DFT results

| compound | space group | method | result |
|---|---|---|---|
| CoNi$_2$Cu | P4/mmm, no. 123 | r2SCAN | G 87.0 GPa; E 228 GPa; Poisson's ratio ν 0.31; volumetric mass density 9.25 g/cm^3; bulk modulus (K) 200 GPa; universal elastic anisotropy index 1.7 |
| Cd$_2$Sn$_2$SbAs$_3$ | C2, no. 5 | HSE06+SOC | electron effective mass m* 0.02 m0 |